Computed values

Formula; Space group; Theory; Lowest ω_opt(Γ) (< 0 if imaginary) [1/cm]
orthorhombic PbTi2SnO6; Amm2; SevenNet-l3i5 (machine-learned potential); 46.64